Calculated properties

freestanding Hf0.5Zr0.5O2 membrane with (110) faces and 8 cation layers, derived from the polar oIII polymorph (Pca2_1), polar axis along c, alternating Hf and Zr planes, 1 NH3 adsorbed per 37 Å² surface cell on each side by one-shot HSE06 on r2SCAN+rVV10 orbitals and geometries (remark: not checked against measurements; sensitive to the arrangement of H; the k-mesh can miss a band edge) → mean electron affinity χ of the two faces, referenced to the bulk conduction band minimum 1.12 eV
a free-standing (110) film of 8 cation layers cut from monoclinic (P21/c) HfO2, with 3 × (O added as a peroxide) on each face per 38 Å² cell by one-shot HSE06 on r2SCAN+rVV10 orbitals and geometries (remark: not checked against measurements; the k-mesh can miss a band edge) → mean electron affinity χ of the two faces, referenced to the bulk conduction band minimum 2.97 eV
free-standing (001) slab of tetragonal (P42/nmc) ZrO2 with 8 cation layers, indexing cell 3.6 Å × 3.6 Å × 5.2 Å, H2O uptake of 2 per 26 Å² per side by HSE06 on r2SCAN+rVV10 geometries (remark: not checked against measurements; it may have no barrier to the lower form; sensitive to the arrangement of H; only metastable; the k-mesh can miss a band edge) → mean electron affinity χ of the two faces, referenced to the bulk conduction band minimum 1.86 eV